With r²SCAN, we obtain for Sr2SnGe [P21/m] an interband imaginary permittivity ε″ at 3 eV of 14 and an interband imaginary permittivity ε″ at 5 eV of 5.3.